HSE06@PBE predicts that Zn2InAlO5 [P63/mmc] (-1% biaxial strain in the (0001) plane) has a computed band gap of 3.46 eV.
PBE predicts that hexagonal Ru₆MoW [P6̄m2] has a volume of 14.3 Å³ per atom.